Crystal  Space group  Theory  Mean atomic volume [A^3/atom]
GaAs5Se6Te3  P3m1  MACE-MPA-0+D3(BJ) (machine-learned potential)  24